Calculated properties

At the r2SCAN level, KNaTl2Cl4 [P2/m] shows a ΔH_f of -1.6 eV/atom.